Calculated properties

Cd$_2$Pb$_4$Se$_5$Te in P$\bar{3}$m1 by HSE -> average volume per atom 28 Å^3/atom
HgPH3 in P21/m by HSE -> calculated E$_{gap}$ 2.4 eV
Ca2Rh3As in R-3m, neutral As vacancy, 24-atom cell, from the pure elements by SG4 (remark: doubtful: it includes the strain energy of another functional's geometry) -> ΔE$_f$ 4.2 eV
Hf3ZrTi2N6 in P1, neutral Hf vacancy (site 2 of 3), 36-atom cell by optB88-vdW -> near-Fermi-level density of states (DOS, window half-width ≈ 0.4 eV) 0.317 states/eV per atom
tetragonal spinel GeCu$_2$O$_4$, Se substituting for Cu (Se$_{\mathrm{Cu}}$), 1 of 8 replaced by r²SCAN+rVV10 (remark: not the ground state) -> total magnetization of the cell 7 Bohr magnetons, max. atomic spin moment m$_s$ 0.695 Bohr magnetons
Sn$_4$Cu$_{11}$Ni in Pmm2, neutral Sn antisite on the Cu site (Sn$_{\mathrm{Cu}}$) (site 1 of 6), supercell size: 32 atoms, reference: pure elements by AM05 (remark: doubtful: it includes the strain energy of another functional's geometry) -> ΔE$_f$ 1.3 eV
ScSbSe$_2$Te in Cm, two-dimensional structure, 3L by HSE06+D3(BJ) (remark: doubtful) -> E$_{vac}$ − E$_F$ 4.3 eV
NbFeSr$_2$O$_6$ in P2$_1$/c, (010) surface plane, 11.1 Å slab by r²SCAN+rVV10 (remark: not the ground state) -> magnetic moment per atom 0.5 Bohr magnetons per atom
YMn2Ge2 in I4/mmm, (100) surface, 3.9 Å film by r²SCAN (remark: doubtful) -> E$_{vac}$ − E$_F$ 4.1 eV
H4Mn2P2SO9 in P1, far pair by PBEsol+U (remark: not the ground state) -> total magnetization of the cell 16 Bohr magnetons, max. atomic spin moment m$_s$ 3.971 Bohr magnetons
Ta$_2$NiSe$_6$ in C2/m, two-dimensional structure, number of layers: 1 by rVV10 -> calculated E$_{gap}$ 0.0 eV
PbGeI$_4$ in C2/m by HSE -> calculated lowest direct band-gap energy E$_{dir}$ 2.739 eV
Au$_2$Ca$_2$Ba in I4/mmm, (100) surface plane, 7.2 Å slab by GGA-PBEsol -> surface energy γ 0.5 J m-2
SrCa2As2 in P-3m1, Lu substituting for Ca, 1 in 12 by HSE (remark: doubtful: it includes the strain energy of another functional's geometry) -> substitutional energy 0.7 eV
NiPd$_2$Co$_5$ in R3m by PET-OMat-S (machine-learned potential) -> modulus of rigidity (Hill average) 87.60 GPa, Young's modulus (Voigt–Reuss–Hill average) 227.0 GPa, elastic stiffness c11 332.7 GPa, elastic stiffness c12 133.0 GPa, elastic stiffness c13 98.68 GPa, elastic stiffness c33 342.7 GPa
AlPSe$_3$ in R3, two-dimensional structure, 2L by rVV10 (remark: doubtful: the gap is so narrow that the bands may be inverted) -> effective mass of electrons 0.21 m_e